DFT results

amorphous HfO2 on monolayer MoS2, Hf atom (bonded to 5 O at 1.90 to 2.12 Å; 2.2 Å from the defect's centre; 5.2 Å into the amorphous HfO2 from the interface) at an O vacancy (charge +2; 3.1 Å into the amorphous HfO2 from the interface) in a stack
functional: r2SCAN ΔSCF on HSE06+D3(BJ) geometries
remark: atoms' shifts narrowly missed their lab check; one small model of the interface; the frozen core made Hf's shifts 21% too large in test molecules
Hf 4f core-level shift with respect to the mean binding energy in the interior of a-HfO2 without the defect: 0.66 eV

(001)-oriented monoclinic HfO2 on amorphous SiO2, Hf atom (bonded to 6 O at 1.97 to 2.19 Å; 2.4 Å from the defect's centre; 1.2 Å into the monoclinic HfO2 from the interface) at an O vacancy (charge +2; 0.8 Å into the monoclinic HfO2 from the interface) in a stack
functional: PBEsol ΔSCF on HSE06 geometries
remark: atoms' shifts narrowly missed their lab check; one small model of the interface; the frozen core made Hf's shifts 21% too large in test molecules
Hf 4f core-level shift relative to the mean binding energy inside the defect-free monoclinic HfO2: 0.71 eV
frozen-orbital (initial-state) contribution to the Hf 4f BE shift relative to the mean line of the defect-free monoclinic HfO2 interior: 0.56 eV
final-state contribution to the Hf 4f core-level shift relative to the average line inside defect-free monoclinic HfO2: 0.15 eV

HfO2 on Si(110) with an interfacial SiO2 layer, Hf atom (bonded to 6 O at 1.94 to 2.44 Å; 2.0 Å from the defect's centre; 3.4 Å into the amorphous HfO2 from the SiO2/HfO2 interface nearest the channel's upper face) at an O vacancy (charge +2; 3.5 Å into the amorphous HfO2 from the SiO2/HfO2 interface nearest the channel's upper face) in a stack
functional: PBEsol ΔSCF on HSE06 geometries
remark: atoms' shifts narrowly missed their lab check; one small model of the interface; includes a wider rearrangement of the stack; atoms move off their sites; the defect has rebonded away from its first site; without the defect, a final state kept from drawing electrons into an empty level; a final state kept from drawing electrons into an empty level; the frozen core made Hf's shifts 21% too large in test molecules
ΔBE (Hf 4f, same atom, with defect minus without): 0.42 eV
initial-state contribution to the Hf 4f core-level shift relative to the same atom without the defect: 0.45 eV
Hf 4f ΔBE, final-state part (with defect minus without, same atom): -0.03 eV

monoclinic HfO2(010) sandwiched between Mo(110) electrodes with 5.6 additional O atoms/nm², Hf atom (bonded to 7 O at 1.97 to 2.34 Å; bonded to the added O; 2.8 Å into the monoclinic HfO2(010) from the electrode's outer plane) at interstitial O (3.8 Å into the monoclinic HfO2(010) from the electrode's outer plane) in a stack
functional: LAK ΔSCF on r2SCAN geometries
remark: atoms' shifts narrowly missed their lab check; one small model of the interface; includes a wider rearrangement of the stack; atoms move off their sites; a final state screened by an electron from the metal, up to 1 eV under the poorly screened one; the shift's zero is unsure by a few tenths of an eV; the frozen core made Hf's shifts 21% too large in test molecules
Hf 4f XPS chemical shift relative to the average binding energy 3–5.5 Å from the metal electrode in defect-free monoclinic HfO2(010): -0.36 eV

HfZrO4 [Pc], F on O's site next to Y on Zr's site, polar orthorhombic phase, Hf and Zr in alternate (001) planes, charge 0, on the O site with 2 Zr at 2.04 to 2.16 Å and 1 Hf at 2.13 Å, atom: Hf with 6 O at 2.03 to 2.25 Å and 1 F at 2.17 Å, 2.2 Å from the defect
functional: HSE06 ΔSCF on r2SCAN geometries
remark: such values missed their lab check, which had only other elements; the frozen core may make Hf's shifts 10 to 20% too large
Hf 4f core-level shift (CLS) referenced to the ideal bulk crystal: 0.20 eV

o-phase Hf0.5Zr0.5O2(100) on an amorphous SiO2 layer, Hf atom (bonded to 6 O at 2.03 to 2.58 Å and 1 N at 2.14 Å; bonded to the added N; 0.8 Å into the orthorhombic Hf0.5Zr0.5O2 from the interface) at an O vacancy with added N (charge +1; 0.6 Å into the orthorhombic Hf0.5Zr0.5O2 from the interface) in a stack
functional: HSE06 ΔSCF
remark: atoms' shifts narrowly missed their lab check; one small model of the interface; the alloy is an ordered stand-in; includes a wider rearrangement of the stack; the frozen core made Hf's shifts 21% too large in test molecules
Hf 4f core-level binding energy shift, referenced to the mean line inside orthorhombic Hf0.5Zr0.5O2 without the defect: 0.26 eV

monoclinic HfO2(010) between TiN(001) electrodes, Hf atom (bonded to 6 O at 1.97 to 2.48 Å and 1 N at 2.54 Å; bonded to the added O; 2.6 Å into the monoclinic HfO2(010) from the electrode's outer plane) at interstitial O (4.1 Å into the monoclinic HfO2(010) from the electrode's outer plane) in a stack
functional: LAK ΔSCF on r2SCAN geometries
remark: atoms' shifts narrowly missed their lab check; one small model of the interface; the stack has a lower, rebuilt form; includes a wider rearrangement of the stack; atoms move off their sites; without the defect, a final state screened by an electron from the metal, up to 1 eV under the poorly screened one; a final state screened by an electron from the metal, up to 1 eV under the poorly screened one; the frozen core made Hf's shifts 21% too large in test molecules
ΔBE (Hf 4f, same atom, with defect minus without): 0.60 eV

hexagonal La2O3 [P-3m1], Al on La's site next to Hf on La's site, charge +1, atom: Hf with 6 O at 2.10 to 2.19 Å, part of the defect
functional: r2SCAN ΔSCF
remark: such values missed their lab check, which had only other elements; the frozen core may make Hf's shifts 10 to 20% too large
ΔEB(Hf 4f) relative to Hf_La (q = +1): 0.02 eV
Hf 4f BE shift due to initial-state effects, relative to the Hf-on-La defect at q = +1: 0.00 eV
Hf 4f XPS shift due to final-state effects (referenced to hafnium substituting for lanthanum in the +1 charge state): 0.02 eV

amorphous HfO2 layer between (001)-oriented TaN electrodes with an additional 4.8 oxygen atoms per square nanometre, Hf atom (bonded to 6 O at 1.97 to 2.37 Å and 1 N at 2.19 Å; 2.2 Å from the defect's centre; 2.7 Å into the amorphous HfO2 from the electrode's outer plane) at an O vacancy (2.0 Å into the amorphous HfO2 from the electrode's outer plane) in a stack
functional: PBEsol ΔSCF on r2SCAN geometries
remark: atoms' shifts narrowly missed their lab check; one small model of the interface; the stack has a lower, rebuilt form; includes a wider rearrangement of the stack; atoms move off their sites; without the defect, a final state screened by an electron from the metal, up to 1 eV under the poorly screened one; a final state screened by an electron from the metal, up to 1 eV under the poorly screened one; the frozen core made Hf's shifts 21% too large in test molecules
ΔBE (Hf 4f, same atom, with defect minus without): -0.40 eV
initial-state contribution to the Hf 4f core-level shift relative to the same atom without the defect: -0.29 eV
Hf 4f ΔBE, final-state part (with defect minus without, same atom): -0.11 eV

HfO2 on In3GaZn2O8 (both amorphous), Hf atom (bonded to 6 O at 1.98 to 2.28 Å; 3.0 Å from the defect's centre; 1.7 Å into the amorphous HfO2 from the interface) at N on O's site with added H (charge +6; 1.2 Å into the amorphous In3GaZn2O8 from the interface) in a stack
functional: r2SCAN ΔSCF on HSE06 geometries
remark: atoms' shifts narrowly missed their lab check; one small model of the interface; includes a wider rearrangement of the stack; atoms move off their sites; the frozen core made Hf's shifts 21% too large in test molecules
Hf 4f core-level shift with respect to the mean binding energy in the interior of a-HfO2 without the defect: 1.14 eV

m-zirconium(IV) oxide, Si–Hf complex (Si(Zr)–Hf(Zr)), charge 0, atom: Hf with 7 O at 2.04 to 2.27 Å, part of the defect
functional: r2SCAN ΔSCF
remark: such values missed their lab check, which had only other elements; the frozen core may make Hf's shifts 10 to 20% too large
ΔEB(Hf 4f) relative to Hf_Zr (q = 0): -0.07 eV
Hf 4f BE shift due to initial-state effects, relative to the Hf-on-Zr defect at q = 0: -0.08 eV
Hf 4f XPS shift due to final-state effects (referenced to hafnium substituting for zirconium in the 0 charge state): 0.01 eV

amorphous HfO2 on monolayer WSe2, Hf atom (bonded to 7 O at 2.05 to 2.54 Å and 1 F at 2.08 Å; bonded to the added F; 3.0 Å into the amorphous HfO2 from the interface) at an O dangling bond (backed by two Hf) with F in place of the O (charge 0; 1.4 Å into the amorphous HfO2 from the interface) in a stack
functional: HSE06 ΔSCF on HSE06+D3(BJ) geometries
remark: atoms' shifts narrowly missed their lab check; one small model of the interface; the frozen core made Hf's shifts 21% too large in test molecules
ΔBE (Hf 4f, same atom, with defect minus without): 0.25 eV